## kurgantaite SrCaB5O9Cl·H2O, positive charge carriers (holes)
HSE06+SOC results
peak relaxation-time-normalized power factor at room temperature: 9.8 ×10¹⁰ W/(m K² s)
peak relaxation-time-normalized power factor at 600 K: 11 ×10¹⁰ W/(m K² s)
peak relaxation-time-normalized power factor at 900 K: 10 ×10¹⁰ W/(m K² s)

## Ag2CdSnS4 [Pmn21], holes
r²SCAN+SOC results
remark: The undoped crystal's own electrons and holes change the coefficient by 10 μV/K or more up to 10¹⁹ per cm³ at 900 K, and the second set's often at heavier doping and lower temperature too. Those values hang on the gap, and on giving electrons and holes the same relaxation time. r2SCAN usually makes a gap too narrow. HSE06 gives these bands a gap of 1.41 eV
peak relaxation-time-normalized power factor at room temperature with S at least 100 μV K⁻¹ in absolute value: 5.4 ×10¹⁰ W/(m K² s)